Calculated properties

At the hybrid DFT (HSE06) level, Ag2HgGeS4 (space group I-42m) (-2% biaxial strain in the (001) plane) (remark: without LO-TO splitting) shows a highest-frequency Γ mode without LO–TO splitting of 393 cm⁻¹.

At the PET-OMAD-S (machine-learned potential) level, SnPtS3Se (space group C2/m) (remark: without LO-TO splitting) shows a highest-frequency Γ mode without LO–TO splitting of 319 cm⁻¹.

At the SOGGA level, Mg3Zn2Sn (space group P4/mmm) (remark: without LO-TO splitting) shows a highest-frequency Γ mode without LO–TO splitting of 237 cm⁻¹.

According to hybrid DFT (HSE06), ScInZr2C4 (space group Cmmm) (remark: without LO-TO splitting) has a highest-frequency Γ mode without LO–TO splitting of 646 cm⁻¹.

At the DFT (r2SCAN) level, ZnZrIrNi (space group F-43m) (in the MgZrIrNi lattice) (remark: without LO-TO splitting) shows a highest-frequency Γ mode without LO–TO splitting of 199 cm⁻¹.

According to DFT (r2SCAN), Zn4OTe3 (space group P-43m) (-1.5% (001) biaxial strain) (remark: without LO-TO splitting) has a highest-frequency Γ mode without LO–TO splitting of 344 cm⁻¹.

According to PET-OMat-S (machine-learned potential), AgMgInS3 (space group Cm) (remark: without LO-TO splitting) has a highest-frequency Γ mode without LO–TO splitting of 349 cm⁻¹.

At the DFT (r2SCAN) level, iron(II) pyrophosphate (space group C2/m) (remark: doubtful: the run may have ended in a false, metastable or unconverged electronic or spin state; without LO-TO splitting) shows a highest-frequency Γ mode without LO–TO splitting of 1154 cm⁻¹.

At the DFT-PBEsol level, In3GaAl2Sb6 (space group Pmm2) (remark: without LO-TO splitting) shows a highest-frequency Γ mode without LO–TO splitting of 302 cm⁻¹.

At the PET-OMAD-S (machine-learned potential) level, SrFe2PAs (space group I4mm) (remark: without LO-TO splitting) shows a highest-frequency Γ mode without LO–TO splitting of 414 cm⁻¹.

According to optB88-vdW, ScAuS2 (space group P3m1) (remark: without LO-TO splitting) has a highest-frequency Γ mode without LO–TO splitting of 372 cm⁻¹.

At the rVV10 level, IO2F (space group Cc) (remark: without LO-TO splitting) shows a highest-frequency Γ mode without LO–TO splitting of 816 cm⁻¹.

At the r²SCAN+D3(BJ) level, Sc2HfN2 (space group R-3m) (remark: without LO-TO splitting) shows a highest-frequency Γ mode without LO–TO splitting of 520 cm⁻¹.

According to hybrid DFT (HSE06), TaW5 (space group Cmmm) (remark: without LO-TO splitting) has a highest-frequency Γ mode without LO–TO splitting of 230 cm⁻¹.

According to PET-OMat-S+D3(BJ) (machine-learned potential), ScInS3 (space group P21/m) (remark: without LO-TO splitting) has a highest-frequency Γ mode without LO–TO splitting of 363 cm⁻¹.

According to DFT (r2SCAN), BaZrN2 (space group P4/nmm) (remark: without LO-TO splitting) has a highest-frequency Γ mode without LO–TO splitting of 713 cm⁻¹.